With scalar-relativistic LDA, we obtain for an isolated pair of neutral C and N atoms (lowest electronic state found, relative to the separate atoms) (remark: not checked against measurements) an interaction energy (0.05 Å apart) of 8780.6 eV, an interaction energy (0.07 Å apart) of 5632.7 eV, an interaction energy (0.1 Å apart) of 3396.6 eV, an interaction energy (0.125 Å apart) of 2405.8 eV, an interaction energy (0.15 Å apart) of 1773.3 eV and an interaction energy (0.2 Å apart) of 1039.8 eV.
With scalar-relativistic ωB97M-V, we obtain for an isolated system of one neutral fluorine atom and one neutral aluminum atom (lowest-lying state found, measured from the free-atom dissociation limit) (remark: not checked against measurements) an interaction energy (0.8 Å apart) of 76.21 eV, an interaction energy (0.9 Å apart) of 41.39 eV, an interaction energy (1 Å apart) of 20.21 eV, an interaction energy (1.1 Å apart) of 7.782 eV, an interaction energy (1.2 Å apart) of 0.630 eV and an interaction energy (1.3 Å apart) of -3.387 eV.
With scalar-relativistic ωB97M-V, we obtain for an isolated system of one neutral tin atom and one neutral lanthanum atom (lowest-lying state found, measured from the free-atom dissociation limit) (remark: not checked against measurements) an interaction energy (1.4 Å apart) of 66.44 eV, an interaction energy (1.5 Å apart) of 46.11 eV, an interaction energy (1.6 Å apart) of 31.68 eV, an interaction energy (1.8 Å apart) of 14.05 eV, an interaction energy (2 Å apart) of 5.297 eV and an interaction energy (2.2 Å apart) of 0.980 eV.
With scalar-relativistic LDA, we obtain for an isolated system of one neutral neon atom and one neutral copper atom (lowest-lying state found, measured from the free-atom dissociation limit) (remark: not checked against measurements) an interaction energy (1 Å apart) of 41.77 eV, an interaction energy (1.1 Å apart) of 24.63 eV, an interaction energy (1.2 Å apart) of 14.47 eV, an interaction energy (1.3 Å apart) of 8.498 eV, an interaction energy (1.4 Å apart) of 5.013 eV and an interaction energy (1.5 Å apart) of 2.979 eV.
With scalar-relativistic MP2, we obtain for an isolated pair of neutral Nb and Ag atoms (lowest electronic state found, relative to the separate atoms) (remark: not checked against measurements) an interaction energy (0.45 Å apart) of 3810.5 eV, an interaction energy (0.5 Å apart) of 2786.9 eV, an interaction energy (0.6 Å apart) of 1596.7 eV, an interaction energy (0.7 Å apart) of 947.2 eV, an interaction energy (0.8 Å apart) of 556.2 eV and an interaction energy (0.9 Å apart) of 330.9 eV.
Calculations on an isolated system of one neutral gallium atom and one neutral mercury atom (lowest-lying state found, measured from the free-atom dissociation limit) with scalar-relativistic PBE0 (remark: not checked against measurements) yield an interaction energy (1.4 Å apart) of 34.66 eV, an interaction energy (1.5 Å apart) of 22.39 eV, an interaction energy (1.6 Å apart) of 14.45 eV, an interaction energy (1.8 Å apart) of 5.897 eV, an interaction energy (2 Å apart) of 2.222 eV and an interaction energy (2.2 Å apart) of 0.654 eV.
Calculations on an isolated system of one neutral bromine atom and one neutral palladium atom (lowest-lying state found, measured from the free-atom dissociation limit) with scalar-relativistic MP2 (remark: not checked against measurements) yield an interaction energy (1.1 Å apart) of 110.2 eV, an interaction energy (1.2 Å apart) of 68.08 eV, an interaction energy (1.3 Å apart) of 41.98 eV, an interaction energy (1.4 Å apart) of 25.56 eV, an interaction energy (1.5 Å apart) of 15.07 eV and an interaction energy (1.6 Å apart) of 8.345 eV.
With scalar-relativistic r²SCAN, we obtain for an isolated system of one neutral gold atom and one neutral thallium atom (lowest-lying state found, measured from the free-atom dissociation limit) (remark: not checked against measurements; lacks spin-orbit coupling, which matters here) an interaction energy (1.2 Å apart) of 163.5 eV, an interaction energy (1.3 Å apart) of 107.0 eV, an interaction energy (1.4 Å apart) of 70.27 eV, an interaction energy (1.5 Å apart) of 45.31 eV, an interaction energy (1.6 Å apart) of 28.57 eV and an interaction energy (1.8 Å apart) of 9.832 eV.
With scalar-relativistic LDA, we obtain for an isolated system of one neutral lithium atom and one neutral cadmium atom (lowest-lying state found, measured from the free-atom dissociation limit) (remark: not checked against measurements) an interaction energy (2.4 Å apart) of -0.153 eV and an interaction energy (2.6 Å apart) of -0.295 eV.
With scalar-relativistic PBE0, we obtain for an isolated system of one neutral oxygen atom and one neutral manganese atom (lowest-lying state found, measured from the free-atom dissociation limit) (remark: not checked against measurements) an interaction energy (0.125 Å apart) of 9824.5 eV, an interaction energy (0.15 Å apart) of 7140.1 eV, an interaction energy (0.2 Å apart) of 4076.0 eV, an interaction energy (0.25 Å apart) of 2517.9 eV, an interaction energy (0.3 Å apart) of 1664.3 eV and an interaction energy (0.35 Å apart) of 1160.3 eV.
With scalar-relativistic ωB97M-V, we obtain for the Se–Se pair (neutral atoms, isolated) (lowest-lying state found, measured from the free-atom dissociation limit) (remark: not checked against measurements) an interaction energy (0.25 Å apart) of 11680.0 eV, an interaction energy (0.3 Å apart) of 7526.8 eV, an interaction energy (0.35 Å apart) of 5027.5 eV, an interaction energy (0.4 Å apart) of 3517.3 eV, an interaction energy (0.45 Å apart) of 2509.4 eV and an interaction energy (0.5 Å apart) of 1832.2 eV.
With scalar-relativistic MP2, we obtain for an isolated system of one neutral silicon atom and one neutral palladium atom (lowest-lying state found, measured from the free-atom dissociation limit) (remark: not checked against measurements) an interaction energy (2 Å apart) of -3.679 eV.
Calculations on an isolated system of one neutral gallium atom and one neutral tantalum atom (lowest-lying state found, measured from the free-atom dissociation limit) with scalar-relativistic Hartree-Fock (remark: not checked against measurements) yield an interaction energy (0.8 Å apart) of 450.0 eV and an interaction energy (0.9 Å apart) of 273.1 eV.
Calculations on an isolated system of one neutral gallium atom and one neutral osmium atom (lowest-lying state found, measured from the free-atom dissociation limit) with scalar-relativistic MP2 (remark: not checked against measurements; lacks spin-orbit coupling, which matters here; less sure, as one determinant describes the pair poorly) yield an interaction energy (1.3 Å apart) of 43.71 eV, an interaction energy (1.4 Å apart) of 27.25 eV and an interaction energy (2 Å apart) of -0.742 eV.
With scalar-relativistic r²SCAN, we obtain for the Cs–Cs pair (neutral atoms, isolated) (lowest-lying state found, measured from the free-atom dissociation limit) (remark: not checked against measurements) an interaction energy (1.4 Å apart) of 97.73 eV, an interaction energy (1.5 Å apart) of 72.39 eV, an interaction energy (1.6 Å apart) of 54.12 eV, an interaction energy (1.8 Å apart) of 29.83 eV, an interaction energy (2 Å apart) of 16.41 eV and an interaction energy (2.2 Å apart) of 9.126 eV.
Calculations on an isolated system of one neutral vanadium atom and one neutral gallium atom (lowest-lying state found, measured from the free-atom dissociation limit) with scalar-relativistic CCSD(T) (remark: not checked against measurements) yield an interaction energy (1.2 Å apart) of 39.38 eV, an interaction energy (1.3 Å apart) of 25.78 eV, an interaction energy (1.4 Å apart) of 17.16 eV, an interaction energy (1.6 Å apart) of 7.184 eV, an interaction energy (1.8 Å apart) of 2.532 eV and an interaction energy (2 Å apart) of 0.249 eV.